First-principles data

FeCo2Ni (space group Pmm2), at the lattice parameters of FeCo2Pd
functional: LDA (VWN)
D(E) averaged from about 0.2 eV below to about 0.2 eV above EF: 1.052 states/eV per atom
average vF: 2.379 10⁵ m/s
degree of spin polarisation around EF: -68.38 %
highest spin magnetic moment among all atomic sites: 2.577 μB

HfMoN2 (space group P3m1), at the lattice parameters of TiMoN2
functional: LDA
D(E) averaged from about 0.2 eV below to about 0.2 eV above EF: 0.366 states/eV per atom
average vF: 2.483 10⁵ m/s